Tm-substituted m-phase ZrO₂ (P21/c) with a Tm cation fraction of 6.25% and a compensating O-vacancy fraction of 1.56% (zero pressure, one Zr₃₀Tm₂O₆₃ SQS) was studied in r2SCAN+rVV10, where its effective coordination number of Tm equals 6.3, its mean bond length of Tm equals 2.224 Å, its effective coordination number of Zr equals 6.6, its mean bond length of Zr equals 2.141 Å, its effective coordination number of O equals 3.4 and its mean bond length of O equals 2.145 Å.